First-principles data

At the r2SCAN+rVV10 level, Sn₃S in #25 shows a D_calc of 6.07 g/cc, a signed distance to the hull of all other phases (positive above) of 106 meV/atom, a cohesive energy of 3.49 eV/atom and a density of states at the Fermi level of 0.34 per eV per atom. According to optB86b-vdW, K₂CuCl₅ in #107 has a D_calc of 2.54 g/cc and a signed distance to the hull of all other phases (positive above) of 28 meV/atom. At the DFT-r2SCAN level, Ta5Si3N in P63/mcm shows a D_calc of 12.93 g/cc, a signed distance to the hull of all other phases (positive above) of 57 meV/atom, a cohesive energy of 7.26 eV/atom and a density of states at the Fermi level of 0.33 per eV per atom. At the DFT-r2SCAN level, KLi₃PbO₄ in #2 shows a D_calc of 4.97 g/cc, a signed distance to the hull of all other phases (positive above) of -2 meV/atom and a cohesive energy of 3.88 eV/atom. At the r2SCAN+U level, Zn(IO₃)₂ in #4 shows a D_calc of 5.15 g/cc and a signed distance to the hull of all other phases (positive above) of -88 meV/atom. Experiment gives Zn(IO3)2 (phase not stated) a density of 5.063 g/cm³ (278 K). At the DFT-r2SCAN level, TlV₅Se₈ in #8 shows a D_calc of 6.08 g/cc, a signed distance to the hull of all other phases (positive above) of 4 meV/atom and a cohesive energy of 4.21 eV/atom. According to DFT (LDA), PtSi in P212121 has a D_calc of 12.63 g/cc, a signed distance to the hull of all other phases (positive above) of -42 meV/atom and a density of states at the Fermi level of 0.23 per eV per atom. Experimentally, PtSi (Pnma) has a density of 12.4 g/cm³ (300 K). At the DFT-r2SCAN level, Rh₃In₂S₂ in #166 shows a D_calc of 8.01 g/cc, a signed distance to the hull of all other phases (positive above) of -41 meV/atom and a density of states at the Fermi level of 0.46 per eV per atom.